Calculated properties

r²SCAN+rVV10 gives the (0001) surface plane of NbTeSe (space group P-3m1) an electron work function of 5.11 eV.
r2SCAN meta-GGA gives BaCa4S5 (space group I4/mmm) a net spin moment of 0.00 μB per atom.
r2SCAN meta-GGA predicts that the (310) surface plane of Li2ZnF4 (space group Fd-3m) has a surface energy γ of 0.58 J/m2.
r2SCAN meta-GGA gives Cu2IBr3 (space group Imm2) a formation energy per atom of -0.29 eV atom⁻¹.
r2SCAN meta-GGA predicts that Sr3P2O (space group P4/mbm) has a net spin moment of 0.00 μB per atom.
HSE06 hybrid DFT gives Ba3P6O6N8 (space group P-3) a theoretical Eg of 6.06 eV.
DD-r²SCANH with spin-orbit coupling predicts that SrZnO2 (space group P3_121) has a lowest direct band-to-band transition energy minus band gap in DD-r2SCANH of 0.00 eV.
RPBE gives the (001) surface plane of Cu24AsSe9S2 (space group P1) (slab: large) (remark: relaxed again to a volume 9% larger than its try's) an E_ads of COOH (RPBE) of 0.63 eV.
r2SCAN meta-GGA gives Li2TiSiO5 (space group P4/nmm) a shear elastic modulus of 69 GPa and an E of 171 GPa.
a learned potential, on a structure that the potential relaxed and DFT didn't gives Ti3SiB5 (space group Cmcm) a mean atomic volume of the structure optimised with a machine-learned potential and not with DFT of 9.29 Å³ per atom, a MLIP formation energy (MLIP-relaxed structure, no DFT relaxation) of -0.899 eV atom⁻¹ and an energy relative to competing phases from a machine-learning potential, on a geometry optimized with the potential but not with DFT of 59 meV per atom.
r2SCAN meta-GGA gives rock-salt ZrN (space group Fm-3m) a shear elastic modulus of 157 GPa and an E of 392 GPa. In experiments on ZrN (Fm-3m), the shear modulus is 153 GPa (rock salt, average shear modulus) and the Young's modulus is 510 GPa (fcc).
DFT (PBEsol) gives CaEr3Co7Si7 (space group P4/nmm) a mean atomic volume of 14.7 Å³ per atom.
r²SCAN+rVV10 predicts that the (001) surface plane of TlAgMg3Te5 (space group P1) has a surface energy γ of 0.47 J/m2.
r2SCAN meta-GGA gives TaNbN2 (space group Pmm2) a density ρ of 11.58 g/cc, an energy relative to the most stable decomposition products of 15 meV per atom, a cohesive energy of 7.33 eV atom⁻¹ and a DOS at the Fermi level of 0.03 per eV per atom.
r2SCAN meta-GGA gives TiMnCo (space group Imma) a formation energy per atom of -0.26 eV atom⁻¹.
B3LYP gives Pt7IrO15F (space group Pm) a site magnetic moment (max.) of 0.38 μ_B and a magnetisation μ0M of 0.00 T.
r2SCAN meta-GGA predicts that LiAl2SiB3O10 (space group P-1) (non-spin-polarized) has a density ρ of 3.57 g/cc and a cohesive energy of 6.33 eV atom⁻¹.
r2SCAN meta-GGA gives the (211) surface plane of ZnAlMoO4 (space group P-4m2) (remark: may be polar) a surface energy γ of 1.92 J/m2.
r²SCAN+rVV10 gives ZrTe4 (space group P4/mcc) a shear elastic modulus of 25 GPa and an E of 58 GPa.
r2SCAN meta-GGA gives Ag4Ir4O13 (space group F-43m) a formation energy per atom of -0.56 eV atom⁻¹.
r2SCAN meta-GGA gives the (001) surface plane of InTh5Te4 (space group P2/m) (remark: on the first side of (001), next to Th) a r2SCAN E_act for surface dissociation of CH4 (gas-phase initial state) of 0.51 eV, an activation barrier Ea for CH4(ads) dissociation calculated with the r2SCAN functional of 0.72 eV, a r²SCAN transition state energy for dissociative chemisorption of CH4 of 0.51 eV and an energy of dissociatively adsorbed CH4 with adjacent fragments, using the r²SCAN functional of -0.96 eV.
the study of doping limits (r²SCAN, against HSE06's band edges) predicts that Al2Si34C35O (space group Amm2) has a p-type doping limit relative to the valence band maximum of 0.74 eV, an n-type Fermi-level limit below EC of 0.86 eV and a lower of the n-type and p-type doping limits of 0.74 eV.
r2SCAN meta-GGA predicts that rutile-type ZrO2 has a formation energy per atom of -3.69 eV atom⁻¹. In the lab, ZrO2 (phase not stated) shows a formation enthalpy of -260 kcal/mol.
HSEsol predicts that Mg11InSe8S4 (space group P1) has a theoretical Eg (with SOC) of 1.10 eV, a density ρ of 3.16 g/cc and an energy relative to the most stable decomposition products of 86 meV per atom.
r²SCAN+rVV10 predicts that Lu2SeS2 (space group C2/c) has a net spin moment of 0.00 μB per atom.
r2SCAN meta-GGA gives TlVTeO6 (space group P-31c) a mean atomic volume of 15.5 Å³ per atom.
r²SCAN+U gives Mg4CoV3P16O48 (space group P-1) (remark: the magnetic order is undecided) a net spin moment of 0.08 μB per atom.
r2SCAN meta-GGA gives La3GeN (space group Pm-3m) a net spin moment of 0.00 μB per atom.
r2SCAN meta-GGA gives Hf3Ta2Si6S (space group Pmmn) a shear elastic modulus of 99 GPa and an E of 247 GPa.
DFT (PBEsol) predicts that NaSr2Zr2Zn8 (space group R3m) has a formation energy per atom of -0.23 eV atom⁻¹.
r2SCAN meta-GGA predicts that Cu3NiO6 (space group Cmmm) has a formation energy per atom of -0.64 eV atom⁻¹.
r2SCAN meta-GGA predicts that V2W2O11 (space group Amm2) has a formation energy per atom of -2.28 eV atom⁻¹.